{"formula": "isolated slab with 8 metal-atom layers built from bulk ferroelectric Pca21 ZrO2 in the (111) orientation", "case": "P ∥ c, 4 × (O → 2 F) per face, 46 Å² cell", "xc": "r2SCAN+rVV10", "remark": "not checked against measurements", "avg. bond length (cation layer no. 7 from the +P surface) [Å]": 2.122, "avg. bond length (cation layer no. 8 from the +P surface) [Å]": 2.117}